Calculated properties

Compound  System  Method  Remark  Log10 of the forward rate constant in s⁻¹ (200 °C)  Log10 of the forward rate constant in s⁻¹ (300 °C)  Log10 of the forward rate constant in s⁻¹ (400 °C)
reaction RuCp2* → Ru(cyclo[CCHCHCHCH])(Cp)* + H* on Ru(0001) precovered with 1.9 (Cp) per nm²  slab cell with a surface area of 1.59 nm²  harmonic transition-state theory on r2SCAN+rVV10//rev-vdW-DF2  the same calculation in rev-vdW-DF2 missed its lab check on clean surfaces' barriers; may be too fast, as any rise to the separated fragments isn't counted  13.0  13.1  13.1